DFT results

We ran MS-PBEl on a neutral Au antisite on the Pt site in tetragonal PtAu (space group P4/nmm) (supercell size: 36 atoms, chemical potential limit: Au-rich) (remark: doubtful: it includes the strain energy of another functional's geometry) and found that its formation energy is 0.08 eV.
We ran MACE-MPA-0 (machine-learned potential) on a neutral vacant Cu site in hexagonal La2PdCuGe2 (space group P-6m2) (24-atom supercell, referenced to the pure elements) and found that its formation energy is 0.94 eV.